Computed values

1. YCuIn intermetallic (No. 157), Zn substitutional on Cu (Zn$_{Cu}$) (next to 3 In and 6 Y), 1/9 substitution: DFT-r2SCAN substitution energy -0.15 eV
2. Hf3S2Te4 (P3m1), As substituting for Te (site 1 of 4), 1 in 16: r²SCAN+D3(BJ) substitution energy 0.76 eV
3. Pb4SnS5 (C2/m), As substituting for S (next to 5 Pb and 1 Sn), 1 in 15: DFT (LDA) (remark: doubtful: it includes the strain energy of another functional's geometry) substitution energy 1.00 eV
4. C54 TiSi2 (Fddd), Ag substituting for Si, 1 in 24: DFT-HSE06 substitution energy 2.62 eV